First-principles data

[DFT (LDA)] TiMoN2 (P-6), W substituting for Mo (site 1 of 3), 1 in 9 (remark: doubtful: it includes the strain energy of another functional's geometry): substitution energy = 0.1 eV
[MACE-MPA-0+D3(BJ) (machine-learned potential)] InAl3O6 (R3), Si substituting for Al (site 1 of 3), 1 in 12: substitution energy = 1.8 eV